First-principles data

Calculations on Fr2CrVS4 (space group No. 70) with r2SCAN+rVV10 yield a nearest neighbours (V–S) of 2.23 Å, a nearest neighbours (Cr–S) of 2.29 Å and a nearest neighbours (Fr–S) of 3.64 Å.
With r2SCAN+rVV10, we obtain for C9H10Cl2N2 (space group No. 2) a nearest neighbours (H–N) of 1.05 Å, a nearest neighbours (C–H) of 1.08 Å, a nearest neighbours (C–N) of 1.33 Å, a nearest neighbours (C–C) of 1.37 Å and a nearest neighbours (H–Cl) of 2.00 Å.
With r2SCAN+rVV10, we obtain for C9H10Br2O (space group No. 2) a nearest neighbours (C–H) of 1.08 Å, a nearest neighbours (C–O) of 1.35 Å, a nearest neighbours (C–C) of 1.39 Å and a nearest neighbours (C–Br) of 1.95 Å.
Calculations on CuPuH2Cl8 (space group No. 2) with r2SCAN+U+rVV10 yield a nearest neighbours (H–Cl) of 1.30 Å, a nearest neighbours (Cu–Cl) of 2.31 Å and a nearest neighbours (Pu–Cl) of 2.55 Å.